Calculated properties

crystal  system  functional  remark  result
70° (10 -6 -4 1)/(8 -6 -2 -9) asymmetric GB in hcp Ru  -  LAK + Landauer transport  the same calculation in r2SCAN missed its lab check  specific resistance 0.765 fΩ m²; mean electron reflection probability (incident from the (10 -6 -4 1) grain) 51.8 %; mean electron reflection probability (incident from the (8 -6 -2 -9) grain) 57.6 %; Landauer conductance per area 0.7152 ×10¹⁵ S/m²
the aqueous cleavage of the Si-O bond of Si(OH)2F-OSiH3 (a cluster model of SiO2) by NH2OH (by its O)  3 further explicit waters, etchant at 1 mol/L, associative path  ωB97M-V/C-PCM//B3LYP-D4  this method missed its lab check  Gibbs energy of the product complex relative to the separated reactants (25 °C) 30.8 kJ/mol
amorphous 5:1:3 indium-gallium-zinc oxide  O atom (bonded to 3 In and 1 Zn at 2.09 to 2.38 Å), no defects, quench #3  r²SCAN with semicore states  such values missed their lab check; a learned potential made the glass  quadrupole coupling C_Q of ¹⁷O -1.05 MHz
amorphous In-Ga-Zn oxide (In:Ga:Zn = 4:2:3)  In atom (neighbours O at 2.08, 2.11, 2.16, 2.18 and 2.23 Å; nearest metal In at 3.30 Å; 2.34 Å from the defect) at an O vacancy (charge +1; the missing O was bonded to 4 In; nearest metals In at 2.2 Å, In at 2.3 Å, In at 2.4 Å, In at 2.5 Å and In at 3.2 Å)  LAK on r²SCAN geometries  not checked against measurements; a learned potential made the glass; it may ionize in a larger cell; the isotropic part lacks core polarization; this form is never the stable one in HSE06  isotropic ¹¹⁵In hyperfine coupling 386 MHz; principal ¹¹⁵In hyperfine value (smallest in size) 373 MHz; principal ¹¹⁵In hyperfine value (middle in size) 374 MHz; principal ¹¹⁵In hyperfine value (largest in size) 412 MHz
bare Ir(111) surface  O atom (in H2O; bonded to 2 H, and to Ir of the surface; donating an H bond to O) of reacted H2O2 (split into H2O (on Ir) and O (on Ir)), surface coverage 0.98 nm⁻²  r²SCAN+rVV10  other products may be lower  bond length O-H 0.97 Å; bond length O-Ir (to the surface) 2.25 Å; hydrogen-bond length from H to its acceptor (donated to O) 2.25 Å; height above the adsorbate-free surface's top heavy atom 2.3 Å
bare, unpassivated (100) MgO  C atom (in C5H7O2; bonded to H and 2 C) of reacted acetylacetone (enol) (split into C5H7O2 (on Mg) and H (on O)), surface coverage 0.71 nm⁻²  HSE06 ΔSCF on r²SCAN+rVV10 geometries  not checked against measurements; other products may be lower  core-level C 1s binding-energy shift (relative to C bonded to H and 2 C in gaseous Hacac) -1.82 eV
gas-phase electron-impact dissociative ionization e + CF3NF2 → NF2CF2⁺ + F + 2e  parent molecule: pentafluoromethylamine  PBE0-D3(BJ)//ωB97X-D3(BJ)  -  thermochemical threshold energy at 0 K 13.83 eV
Hf-substituted ZnO (P63mc, Zn-site dopant fraction 6.25%, dopant concentration 2.6×10²¹ cm⁻³)  periodically repeated neutral dopants, lattice constants fixed at the undoped r2SCAN values, no SOC  TASK on r²SCAN geometries  the same calculation in HSE06 missed its lab check  calculated change in the band gap (undoped host with as many electrons in jellium) -0.279 eV; rise of the absorption edge (undoped host with as many electrons in jellium) 2.518 eV; optical effective mass (undoped host with as many electrons in jellium) 0.665 m_e; unscreened plasma energy (undoped host with as many electrons in jellium) 3.31 eV
the reaction BH3* + F* → BH2* + HF* on Mo(110)  -  harmonic transition-state theory on optB88-vdW//rev-vdW-DF2  the same calculation in rev-vdW-DF2 missed its lab check on barriers  log10 of the forward rate constant in s⁻¹ (200 °C, per site at unit coverages) -4.1; log10 of the forward rate constant in s⁻¹ (300 °C, per site at unit coverages) -0.9; log10 of the forward rate constant in s⁻¹ (400 °C, per site at unit coverages) 1.4; log10 of the backward rate constant in s⁻¹ (300 °C, per site at unit coverages) 10.7
a-Si3N4 (4.3 NH2/nm², 4.3 NH/nm²) after the reaction N-H* + MoF6 → N-MoF5* + HF  reaction MoF5* + H2 → MoHF4* + HF, in-plane cell area 1.16 nm²  rev-vdW-DF2//r²SCAN+rVV10  not checked against measurements; its edge-sharing tetrahedra may be unusually reactive; one patch of a glass that a learned potential made; the precursor's own reaction is doubtful; the slab has a lower form  reaction energy (from the separated reactants to the adsorbed products) 0.82 eV; reaction energy (from the separated reactants to the separated products) 1.47 eV; reaction energy (from the separated reactants to the separated products, with the surface annealed) 0.99 eV; desorption energy of the gaseous product 0.65 eV
a-InGaZnO4 (cooling rate 270 K/ps)  O atom (bonded to 2 In and 2 Ga; 3.16 Å from the defect) at an O vacancy holding one H (charge -1; as H on metal; the missing O was bonded to 2 In and 1 Ga; nearest metals Zn at 1.7 Å, In at 2.0 Å, In at 2.5 Å, Zn at 3.0 Å and Ga at 3.5 Å)  LAK on r²SCAN geometries  such values missed their lab check; a learned potential made the glass; it may ionize in a larger cell; metals trap two of the electrons, and in HSE06 such forms are almost never as stable as charge +1  quadrupole coupling C_Q of ¹⁷O 3.08 MHz
phosphosilicate glass (PSG) with P:Si = 1:8 (Si32P4O74 model)  reaction P=O + NH3 → P(NH2)-OH of one molecule with one P=O bond, one typical site, bond length 1.46 Å, first shell of attacked P: O at 1.46, 1.55, 1.57, 1.57 Å, first shell of double-bonded O: 1 P  r²SCAN+rVV10  barely checked against measurements; the glass is a bond-switching model; probably about 0.2 eV too low, to judge by coupled cluster on molecules  transition-state energy (relative to the free gas and the empty glass) 1.43 eV
aqueous cleavage of the Si-Br bond of Si(SiH3)3-Br (a cluster model of silicon after a halogen's etch) by water (helped by F⁻)  3 additional explicit water molecules, 1 M etchant, associative mechanism  ωB97M-V/SMD//B3LYP-D4  this method missed its lab check; the change with temperature is unreliable; rough, as its top isn't a saddle  Gibbs energy barrier at 80 °C (largest rise from the reactants or any minimum reached first) 37.1 kJ/mol; log10 of the Eyring rate per bond in s⁻¹ (80 °C, 1 mol/L of etchant) 7.4
Sc_Al + O_N complex at the (21-30)-plane 180° domain wall in wurtzite AlN  IDB* wall with one kink per 2.5 unit cells, moving by kink propagation, q = +1, defect sites (0.333, 0.667, 0) and (0.333, 0.667, 0.5) in the non-polar parent cell, wall area per defect 82 Å²  r²SCAN on r²SCAN+rVV10 geometries  not checked against measurements  barrier for the same area of wall without the defect 1.027 eV
isolated neutral P–Au atom pair  lowest electronic state found, relative to the separated-atom limit  scalar-relativistic PBE0  not checked against measurements  interaction energy (2 Å apart) -2.112 eV
*TiBr4 → *TiBr3 + *Br on the N/Ti-terminated TiN(100) facet  -  r²SCAN+rVV10//rev-vdW-DF2  the same calculation in rev-vdW-DF2 missed its lab check  activation barrier from the adsorbed reactant 1.04 eV; energy of the transition state relative to the gas-phase reactant -3.30 eV